First-principles data

amorphous HfO₂ surface with an OH density of 6.7 nm⁻², diethylzinc adsorbed on a full inhibitor layer of (dimethylamino)trimethylsilane (bound by SiMe3(NMe2) + H* → SiC3H9* + C2H7N; 2.5 per nm²), slab cell with a surface area of 1.19 nm²; transition-state theory on ωB97M-V//r2SCAN+rVV10 (remark: not checked against measurements; one patch of a glass that a learned potential made; with estimated vibrations); Arrhenius desorption activation energy of the intact molecule at 250 °C: 0.57 eV; 150 °C rate constant for desorption as the intact molecule, as log10(k/s⁻¹): 10.2; 250 °C rate constant for desorption as the intact molecule, as log10(k/s⁻¹): 11.5; 350 °C rate constant for desorption as the intact molecule, as log10(k/s⁻¹): 12.4
β-Si3N4(0001) with 6.0 OH and 6.0 NH per nm², carrying the product of O-H* + RuCp2 → O-Ru(C5H5)* + CpH, H2 adsorbed, 1.50 nm² cell; transition-state theory on rev-vdW-DF2//r2SCAN+rVV10 (remark: not checked against measurements; the slab has a lower form); Arrhenius desorption activation energy of the intact molecule at 250 °C: 0.40 eV; 150 °C rate constant for desorption as the intact molecule, as log10(k/s⁻¹): 10.5; 250 °C rate constant for desorption as the intact molecule, as log10(k/s⁻¹): 11.4; 350 °C rate constant for desorption as the intact molecule, as log10(k/s⁻¹): 12.1; 450 °C rate constant for desorption as the intact molecule, as log10(k/s⁻¹): 12.5
amorphous SiO2 with 4.1 OH per nm², bis(cyclopentadienyl)nickel adsorbed, 1.45 nm² cell; transition-state theory on ωB97M-V//r2SCAN+rVV10 (remark: not checked against measurements; one patch of a glass that a learned potential made; the slab has a lower form); Arrhenius desorption activation energy of the intact molecule at 250 °C: 0.77 eV; 150 °C rate constant for desorption as the intact molecule, as log10(k/s⁻¹): 7.2; 250 °C rate constant for desorption as the intact molecule, as log10(k/s⁻¹): 8.9; 350 °C rate constant for desorption as the intact molecule, as log10(k/s⁻¹): 10.1; 450 °C rate constant for desorption as the intact molecule, as log10(k/s⁻¹): 10.9
amorphous MoO3 with 4.1 OH per nm² (a model of molybdenum's native oxide), carrying the product of Mo(cht)(CO)3 → Mo(cht)(CO)2* + CO, H2 adsorbed, slab cell with a surface area of 1.46 nm²; transition-state theory on HSE06-D3(BJ)//r2SCAN+rVV10 (remark: not checked against measurements; one patch of a glass that a learned potential made; the precursor's own reaction is doubtful; the reference surface relaxed to a lower form); Arrhenius desorption activation energy of the intact molecule at 250 °C: 0.22 eV; 150 °C rate constant for desorption as the intact molecule, as log10(k/s⁻¹): 10.1; 250 °C rate constant for desorption as the intact molecule, as log10(k/s⁻¹): 10.6; 350 °C rate constant for desorption as the intact molecule, as log10(k/s⁻¹): 11.0; 450 °C rate constant for desorption as the intact molecule, as log10(k/s⁻¹): 11.2
amorphous Al2O3 with 7.2 F per nm², tetrakis(ethylmethylamido)hafnium adsorbed, 2.22 nm² cell; transition-state theory on r2SCAN+rVV10 (remark: not checked against measurements; includes a rearrangement of the surface; one patch of a glass that a learned potential made; the slab has a lower form); Arrhenius desorption activation energy of the intact molecule at 250 °C: 2.91 eV; log10(A_des / s⁻¹) for molecular desorption at 250 °C: 24.3; 150 °C rate constant for desorption as the intact molecule, as log10(k/s⁻¹): -10.4; 250 °C rate constant for desorption as the intact molecule, as log10(k/s⁻¹): -3.7; 350 °C rate constant for desorption as the intact molecule, as log10(k/s⁻¹): 0.8; 450 °C rate constant for desorption as the intact molecule, as log10(k/s⁻¹): 4.0
clean W(110) surface, H2O adsorbed on a full inhibitor layer of aniline (bound by aniline → C6H6N* + ½ H2; 2.7 per nm²), slab cell with a surface area of 1.48 nm²; transition-state theory on optB88-vdW//r2SCAN+rVV10 (remark: r2SCAN+rVV10 missed its lab check on layers' densities and losses); Arrhenius desorption activation energy of the intact molecule at 250 °C: 0.27 eV; 150 °C rate constant for desorption as the intact molecule, as log10(k/s⁻¹): 12.0; 250 °C rate constant for desorption as the intact molecule, as log10(k/s⁻¹): 12.7; 350 °C rate constant for desorption as the intact molecule, as log10(k/s⁻¹): 13.1
Si(100)-(2×1), with one NH2 and one H on each dimer, and every NH2 on the same side of the row, MoOCl4 adsorbed, 1.18 nm² cell; transition-state theory on rev-vdW-DF2//r2SCAN+rVV10 (remark: not checked against measurements; an electron probably moves on adsorption); Arrhenius desorption activation energy of the intact molecule at 250 °C: 1.21 eV; 150 °C rate constant for desorption as the intact molecule, as log10(k/s⁻¹): 2.7; 250 °C rate constant for desorption as the intact molecule, as log10(k/s⁻¹): 5.5; 350 °C rate constant for desorption as the intact molecule, as log10(k/s⁻¹): 7.4; 450 °C rate constant for desorption as the intact molecule, as log10(k/s⁻¹): 8.7
clean Cu(110) surface, MoO2Cl2 adsorbed on a full inhibitor layer of aniline (bound by aniline → C6H6N* + ½ H2; 3.7 per nm²), slab cell with a surface area of 1.08 nm²; transition-state theory on optB88-vdW//r2SCAN+rVV10 (remark: not checked against measurements; it binds more strongly between the inhibitors; rates may be too high at low temperature; with estimated vibrations); Arrhenius desorption activation energy of the intact molecule at 400 °C: 0.64 eV; 250 °C rate constant for desorption as the intact molecule, as log10(k/s⁻¹): 10.2; 400 °C rate constant for desorption as the intact molecule, as log10(k/s⁻¹): 11.6; 550 °C rate constant for desorption as the intact molecule, as log10(k/s⁻¹): 12.5
hydroxylated hexagonal La2O3(0001), with 10.0 OH per nm², MoO2Cl2 adsorbed, 1.20 nm² cell; transition-state theory on rev-vdW-DF2//r2SCAN+rVV10 (remark: not checked against measurements; includes a surface proton's move; the slab has a lower form; the surface has many forms, and lower ones may exist); Arrhenius desorption activation energy of the intact molecule at 250 °C: 2.66 eV; 150 °C rate constant for desorption as the intact molecule, as log10(k/s⁻¹): -12.8; 250 °C rate constant for desorption as the intact molecule, as log10(k/s⁻¹): -6.8; 350 °C rate constant for desorption as the intact molecule, as log10(k/s⁻¹): -2.6; 450 °C rate constant for desorption as the intact molecule, as log10(k/s⁻¹): 0.3
bare Ir(111), tetrakis(dimethylamido)hafnium adsorbed on a full inhibitor layer of aniline (bound by aniline → aniline*; 1.3 per nm²), 1.59 nm² cell; transition-state theory on optB88-vdW//r2SCAN+rVV10 (remark: not checked against measurements; with estimated vibrations); Arrhenius desorption activation energy of the intact molecule at 250 °C: 1.25 eV; 150 °C rate constant for desorption as the intact molecule, as log10(k/s⁻¹): 4.2; 250 °C rate constant for desorption as the intact molecule, as log10(k/s⁻¹): 7.0; 350 °C rate constant for desorption as the intact molecule, as log10(k/s⁻¹): 9.0
clean TiN (100) facet, bis(ethylcyclopentadienyl)ruthenium adsorbed on a full inhibitor layer of pentanenitrile (bound by BuCN → C5H8N* + ½ H2; 2.8 per nm²), slab cell with a surface area of 1.78 nm²; transition-state theory on rev-vdW-DF2//r2SCAN+rVV10 (remark: not checked against measurements; with estimated vibrations); Arrhenius desorption activation energy of the intact molecule at 250 °C: 0.66 eV; 150 °C rate constant for desorption as the intact molecule, as log10(k/s⁻¹): 10.4; 250 °C rate constant for desorption as the intact molecule, as log10(k/s⁻¹): 11.9; 350 °C rate constant for desorption as the intact molecule, as log10(k/s⁻¹): 12.9
clean distorted cubic-phase TaN(100), aniline adsorbed, slab cell with a surface area of 1.54 nm²; transition-state theory on r2SCAN+rVV10 (remark: not checked against measurements; a structure isn't fully relaxed; the ideal slab's distortion is peculiar to this cell); Arrhenius desorption activation energy of the intact molecule at 250 °C: 2.35 eV; log10(A_des / s⁻¹) for molecular desorption at 250 °C: 19.1; 150 °C rate constant for desorption as the intact molecule, as log10(k/s⁻¹): -9.0; 250 °C rate constant for desorption as the intact molecule, as log10(k/s⁻¹): -3.6; 350 °C rate constant for desorption as the intact molecule, as log10(k/s⁻¹): 0.0; 450 °C rate constant for desorption as the intact molecule, as log10(k/s⁻¹): 2.6
clean C54-TiSi₂(001), H2O adsorbed on a full inhibitor layer of butanal (bound by butanal → C4H7O* + H*; 3.8 per nm²), slab cell with a surface area of 1.57 nm²; transition-state theory on r2SCAN+rVV10 (remark: this method missed its lab check on layers' densities and losses; the slab has a lower form); Arrhenius desorption activation energy of the intact molecule at 250 °C: 0.41 eV; log10(A_des / s⁻¹) for molecular desorption at 250 °C: 14.4; 150 °C rate constant for desorption as the intact molecule, as log10(k/s⁻¹): 9.6; 250 °C rate constant for desorption as the intact molecule, as log10(k/s⁻¹): 10.5; 350 °C rate constant for desorption as the intact molecule, as log10(k/s⁻¹): 11.1; 450 °C rate constant for desorption as the intact molecule, as log10(k/s⁻¹): 11.6
clean Ru(0001) surface, bis(ethylcyclopentadienyl)ruthenium adsorbed on a full inhibitor layer of acetone (bound by acetone → C3H5O* + ½ H2; 4.4 per nm²), less one molecule per cell,, slab cell with a surface area of 1.57 nm²; transition-state theory on optB88-vdW//r2SCAN+rVV10 (remark: not checked against measurements; with estimated vibrations); Arrhenius desorption activation energy of the intact molecule at 250 °C: 1.26 eV; 150 °C rate constant for desorption as the intact molecule, as log10(k/s⁻¹): 3.2; 250 °C rate constant for desorption as the intact molecule, as log10(k/s⁻¹): 6.1; 350 °C rate constant for desorption as the intact molecule, as log10(k/s⁻¹): 8.0
wurtzite CoO(0001) with 5.7 bridging OH per nm² (a model of cobalt's native oxide), carrying the product of Ru(EtCp)2 → C14H17Ru* + H* (by C-H scission, and then H2O leaves to the gas, taking the surface's OH with it), H2 adsorbed, slab cell with a surface area of 1.40 nm²; transition-state theory on HSE06-D3(BJ)//r2SCAN+rVV10 (remark: not checked against measurements; the precursor's own reaction is doubtful); Arrhenius desorption activation energy of the intact molecule at 250 °C: 0.03 eV; 150 °C rate constant for desorption as the intact molecule, as log10(k/s⁻¹): 12.3; 250 °C rate constant for desorption as the intact molecule, as log10(k/s⁻¹): 12.4; 350 °C rate constant for desorption as the intact molecule, as log10(k/s⁻¹): 12.4; 450 °C rate constant for desorption as the intact molecule, as log10(k/s⁻¹): 12.4
GaN(0001) with 75% of the surface Ga atoms bearing OH and 25% bearing H₂O, RuO4 adsorbed, slab cell with a surface area of 1.05 nm²; transition-state theory on optB88-vdW//r2SCAN+rVV10 (remark: not checked against measurements; the polar slab has an unscreened field; the slab has a lower form); Arrhenius desorption activation energy of the intact molecule at 250 °C: 0.33 eV; 150 °C rate constant for desorption as the intact molecule, as log10(k/s⁻¹): 11.4; 250 °C rate constant for desorption as the intact molecule, as log10(k/s⁻¹): 12.2; 350 °C rate constant for desorption as the intact molecule, as log10(k/s⁻¹): 12.7; 450 °C rate constant for desorption as the intact molecule, as log10(k/s⁻¹): 13.1